First-principles data

monoclinic-phase ZrO2(-111) without adsorbates, recoil ejection of O from the surface, oxygen at the very top of the slab, attached through 2 O–Zr bonds, recoiling perpendicularly outward, 0 K, 1.33 nm² cell / r²SCAN (remark: not checked against measurements) / frozen-atom removal energy (to take neutral O far away with every atom frozen) 9.42 eV
OH⁻-mediated Ge–O cleavage of GeF3-OSiH3, a cluster model of oxidized SiGe, in aqueous solution, associative attack at 1 molar etchant, with 3 more water molecules included explicitly / r²SCAN-D4/SMD//B3LYP-D4 (remark: this method missed its lab check; no saddle was found, so a constrained structure stands in for it; in ωB97M-V/SMD it lies below a neighboring minimum, so is no barrier from that side) / Gibbs energy of the first transition state relative to the separated reactants (Ge-O forms and H transfer, 25 °C) 31.8 kJ/mol
clean (-111)-oriented monoclinic HfO2 surface, C atom (in C4H10N; bonded to 3 H and C; one of 3 alike) of reacted SiH2(NHtBu)2 (split into C4H12NSi (on Hf and O) and C4H10N (on Hf)), areal coverage of 0.76 per square nanometer / r²SCAN+rVV10 (remark: other products may be lower) / bond length C-H 1.09 Å / bond length C-C 1.53 Å / height above the adsorbate-free surface's top heavy atom 3.1 Å
reduced-density amorphous InGaZnO4 (ρ = 5.24 g cm⁻³), O atom (neighbours Ga at 1.87 Å (which has 4 O), In at 2.02 Å (4 O), Zn at 2.17 Å (4 O); 1.84 Å from the defect) at an O vacancy (charge +2; the missing O was bonded to 1 In, 2 Ga and 1 Zn; nearest metals Ga at 1.9 Å, Ga at 2.0 Å, Zn at 2.1 Å, In at 2.5 Å and Zn at 3.7 Å) / r²SCAN (remark: not checked against measurements; a learned potential made the glass; includes a lasting rearrangement of the glass; without the cell's charged background, about 0.2 eV higher per unit of positive charge; with the core hole its sign may differ) / initial-state O 1s binding-energy shift (relative to its element's mean in the defect-free film) 0.06 eV / initial-state O 1s binding-energy shift (relative to the same atom without the defect) 0.86 eV
gaseous phosphorus trichloride (PCl3), P atom (bonded to 3 Cl), isolated gas-phase molecule / r²SCAN+rVV10 / bond length P-Cl 2.06 Å
neutral Y atom interacting with a neutral Sb atom in vacuum, zero of energy at infinitely separated atoms, lowest electronic state obtained / scalar-relativistic CCSD(T) (remark: not checked against measurements; less sure, as one determinant describes the pair poorly) / interaction energy (1.6 Å apart) 24.73 eV
benzene adsorbed on bare θ-TaN(0001), ending in Ta, coverage 1.12 × 10¹⁴ cm⁻², molecular state / r²SCAN+rVV10 (remark: the surface is metastable, as it has a lower form) / shortest bond from adsorbate C to surface Ta 2.36 Å / largest change in C-C bond length on adsorption 0.153 Å
bare Cu(111), N atom (bonded to 2 H and N, and to Cu of the surface; one of 2 alike) of intact adsorbed N2H4, coverage 1.14 per nm² / r²SCAN on r²SCAN+rVV10 geometries / Bader charge of N (ground state) -0.81 e / Bader charge of N (with the core hole, counting its charge) -0.99 e / adsorbate's gain of Bader electrons with the core hole (which overstates the charge transfer) 0.59